crystal; symmetry; system; functional; remark; formation enthalpy [eV atom⁻¹]
AuAgF5; P-1; -; DFT (r2SCAN); -; -1.26
Sc₃AsS₃; Cm, #8; -; hybrid DFT (HSE06); -; -1.58
Co-Ni compound CoNi; R-3m, #166; -; MS1; -; 0.00
In2Ga2BAs5; R3m; -; PET-OMAD-S (machine-learned potential); -; -0.02
hafnium antimonide (Hf₅Sb₄); I4/m, #87; -; SCAN; doubtful: it includes the strain energy of another functional's geometry; -0.43
silver tin selenide (AgSn₂Se₃); C2/m, #12; C2/m site ordering; MACE-MPA-0 (machine-learned potential); -; -0.34
HgCd3SeTe3; Cm; -; PET-OMAD-S+D3(BJ) (machine-learned potential); -; -0.25
magnesium cadmium zinc oxide (MgCdZn₂O₄); Pm, #6; -; WC; doubtful: it includes the strain energy of another functional's geometry; -1.63
calcium gold selenide (Ca₄Au₂Se); P2₁/m, #11; -; MACE-MPA-0 (machine-learned potential); -; -0.82
barium manganese nitride (Ba₂MnN₃); P-1, #2; -; DFT (r2SCAN); doubtful: it includes the strain energy of another functional's geometry; -0.90
ZrNbGa4; P6/mmm; -; RPA@r²SCAN; -; -0.30
La-Zn-Ga compound La₂Zn₅Ga₃; P-4m2, #115; -; SOGGA; -; -0.46